Calculated properties

r2SCAN+rVV10 gives monoclinic C3H6NO5PZn (P21/c, #14) a Zn quadrupolar coupling magnitude of 6.88 MHz, a maximum zinc nuclear quadrupole resonance (NQR) frequency of 1.97 MHz, an electric field gradient (EFG) V_zz at phosphorus nuclei of -0.34 ×10²¹ V/m² and an asymmetry parameter η of the P EFG tensor of 0.88.

r2SCAN meta-GGA gives monoclinic Pd8Ga2B (C2/m, #12) a B quadrupolar coupling magnitude of 1.22 MHz and a maximum boron nuclear quadrupole resonance (NQR) frequency of 0.631 MHz.

r2SCAN+rVV10 gives rhombohedral NaTl4In3Br8 (R-3m, #166) an In quadrupolar coupling magnitude of 14.1 MHz and a maximum indium nuclear quadrupole resonance (NQR) frequency of 2.17 MHz.

r2SCAN+U predicts that trigonal Cr2TaO6 (P-31m, #162) has a Ta quadrupolar coupling magnitude of 453 MHz, a maximum tantalum nuclear quadrupole resonance (NQR) frequency of 97.1 MHz, an electric field gradient (EFG) V_zz at oxygen nuclei of -4.16 ×10²¹ V/m², an asymmetry parameter η of the O EFG tensor of 0.30, an O quadrupolar coupling magnitude of 2.57 MHz and a maximum oxygen nuclear quadrupole resonance (NQR) frequency of 0.759 MHz.

r2SCAN+U predicts that K2NpO2Br4 (C2/m) has an O quadrupolar coupling magnitude of 0.869 MHz, a maximum oxygen nuclear quadrupole resonance (NQR) frequency of 0.260 MHz, an electric field gradient (EFG) V_zz at bromine nuclei of -12.3 ×10²¹ V/m², an asymmetry parameter η of the Br EFG tensor of 0.90, a Br quadrupolar coupling magnitude of 91.5 MHz and a maximum bromine nuclear quadrupole resonance (NQR) frequency of 51.5 MHz.

r2SCAN meta-GGA predicts that orthorhombic HfTa3Ga2 (Fmm2, #42) has a Ga quadrupolar coupling magnitude of 26.9 MHz and a maximum gallium nuclear quadrupole resonance (NQR) frequency of 13.4 MHz.

r2SCAN+rVV10 predicts that triclinic NiBr2F8 (P-1, #2) has a Br quadrupolar coupling magnitude of 1183 MHz and a maximum bromine nuclear quadrupole resonance (NQR) frequency of 592 MHz.

r2SCAN+rVV10 gives monoclinic SrCa2Sn3Te6 (C2/m, #12) a Ca quadrupolar coupling magnitude of 0.363 MHz and a maximum calcium nuclear quadrupole resonance (NQR) frequency of 0.078 MHz.

r2SCAN meta-GGA gives trigonal K2LiRhH6 (P-3m1, #164) a Li quadrupolar coupling magnitude of 0.299 MHz, a maximum lithium nuclear quadrupole resonance (NQR) frequency of 0.150 MHz, an electric field gradient (EFG) V_zz at rhodium nuclei of 1.26 ×10²¹ V/m², an asymmetry parameter η of the Rh EFG tensor of 0.00, an electric field gradient (EFG) V_zz at hydrogen nuclei of 0.97 ×10²¹ V/m² and an asymmetry parameter η of the H EFG tensor of 0.16.

r2SCAN meta-GGA gives orthorhombic Cu2Au7Al2 (Immm, #71) an Al quadrupolar coupling magnitude of 5.67 MHz and a maximum aluminum nuclear quadrupole resonance (NQR) frequency of 1.56 MHz.

r2SCAN meta-GGA gives monoclinic MgInSn (P2/m, #10) an In quadrupolar coupling magnitude of 62.9 MHz, a maximum indium nuclear quadrupole resonance (NQR) frequency of 10.1 MHz, an electric field gradient (EFG) V_zz at tin nuclei of 3.78 ×10²¹ V/m² and an asymmetry parameter η of the Sn EFG tensor of 0.67.

r2SCAN meta-GGA gives tetragonal HfNi4Zn8 (I4/mmm, #139) a Ni quadrupolar coupling magnitude of 7.28 MHz and a maximum nickel nuclear quadrupole resonance (NQR) frequency of 3.72 MHz.

r2SCAN+U gives monoclinic NaSrCrF6 (P21/c, #14) a Sr quadrupolar coupling magnitude of 37.1 MHz, a maximum strontium nuclear quadrupole resonance (NQR) frequency of 6.13 MHz, an electric field gradient (EFG) V_zz at chromium nuclei of -0.61 ×10²¹ V/m², an asymmetry parameter η of the Cr EFG tensor of 0.76, a Cr quadrupolar coupling magnitude of 2.22 MHz and a maximum chromium nuclear quadrupole resonance (NQR) frequency of 1.21 MHz.

r2SCAN meta-GGA gives orthorhombic HfNiSi3 (Cmmm, #65) a Ni quadrupolar coupling magnitude of 5.01 MHz and a maximum nickel nuclear quadrupole resonance (NQR) frequency of 2.52 MHz.

r2SCAN meta-GGA predicts that tetragonal PrBiCu2O2S2 (P4mm, #99) has a Cu quadrupolar coupling magnitude of 12.1 MHz, a maximum copper nuclear quadrupole resonance (NQR) frequency of 6.16 MHz, an electric field gradient (EFG) V_zz at oxygen nuclei of -5.30 ×10²¹ V/m², an asymmetry parameter η of the O EFG tensor of 0.80, an O quadrupolar coupling magnitude of 3.28 MHz and a maximum oxygen nuclear quadrupole resonance (NQR) frequency of 0.897 MHz.

r2SCAN meta-GGA gives monoclinic CaAu3Sb (P21/c, #14) a Sb quadrupolar coupling magnitude of 146 MHz and a maximum antimony nuclear quadrupole resonance (NQR) frequency of 39.0 MHz.

r2SCAN+U gives PaNpVO6 (P-31c) an O quadrupolar coupling magnitude of 1.87 MHz and a maximum oxygen nuclear quadrupole resonance (NQR) frequency of 0.528 MHz.

r2SCAN meta-GGA gives BaMgZnIn2 (I-4m2) a Mg quadrupolar coupling magnitude of 3.56 MHz, a maximum magnesium nuclear quadrupole resonance (NQR) frequency of 1.07 MHz, an electric field gradient (EFG) V_zz at zinc nuclei of -0.73 ×10²¹ V/m², an asymmetry parameter η of the Zn EFG tensor of 0.00, a Zn quadrupolar coupling magnitude of 2.17 MHz and a maximum zinc nuclear quadrupole resonance (NQR) frequency of 0.650 MHz.

r2SCAN meta-GGA predicts that tetragonal ZnAlBS4 (I-4, #82) has an Al quadrupolar coupling magnitude of 1.54 MHz, a maximum aluminum nuclear quadrupole resonance (NQR) frequency of 0.463 MHz, an electric field gradient (EFG) V_zz at boron nuclei of 0.00 ×10²¹ V/m², an electric field gradient (EFG) V_zz at sulfur nuclei of -11.0 ×10²¹ V/m², an asymmetry parameter η of the S EFG tensor of 0.72 and a S quadrupolar coupling magnitude of 18.4 MHz.

r2SCAN+rVV10 gives rhombohedral CuAsS (R-3m, #166) an As quadrupolar coupling magnitude of 29.1 MHz, a maximum arsenic nuclear quadrupole resonance (NQR) frequency of 14.5 MHz, an electric field gradient (EFG) V_zz at sulfur nuclei of 0.69 ×10²¹ V/m², an asymmetry parameter η of the S EFG tensor of 0.03, a S quadrupolar coupling magnitude of 1.16 MHz and a maximum sulfur nuclear quadrupole resonance (NQR) frequency of 0.578 MHz.

r2SCAN meta-GGA predicts that orthorhombic ZrVAl (Imma, #74) has a V quadrupolar coupling magnitude of 1.96 MHz, a maximum vanadium nuclear quadrupole resonance (NQR) frequency of 0.415 MHz, an electric field gradient (EFG) V_zz at aluminum nuclei of 2.71 ×10²¹ V/m², an asymmetry parameter η of the Al EFG tensor of 0.49, an Al quadrupolar coupling magnitude of 9.61 MHz and a maximum aluminum nuclear quadrupole resonance (NQR) frequency of 2.76 MHz.

r2SCAN meta-GGA gives monoclinic KBaAu2H6 (C2/c, #15) a Ba quadrupolar coupling magnitude of 17.5 MHz and a maximum barium nuclear quadrupole resonance (NQR) frequency of 9.18 MHz.

r2SCAN meta-GGA predicts that orthorhombic Sc2HfNi (Cmcm, #63) has a Hf quadrupolar coupling magnitude of 1198 MHz, a maximum hafnium nuclear quadrupole resonance (NQR) frequency of 235 MHz, an electric field gradient (EFG) V_zz at nickel nuclei of 6.45 ×10²¹ V/m², an asymmetry parameter η of the Ni EFG tensor of 0.35, a Ni quadrupolar coupling magnitude of 25.3 MHz and a maximum nickel nuclear quadrupole resonance (NQR) frequency of 12.9 MHz.

r2SCAN+rVV10 predicts that rhombohedral Rb3La3US8 (R-3m, #166) has a La quadrupolar coupling magnitude of 41.8 MHz and a maximum lanthanum nuclear quadrupole resonance (NQR) frequency of 8.90 MHz.